Computed values

Crystal & Symmetry & Method & Remark & Highest-frequency Γ mode without LO–TO splitting [cm⁻¹] \\
\hline
Al6PAs5 & P-4m2 & PET-OMat-S (machine-learned potential) & without LO-TO splitting & 427 \\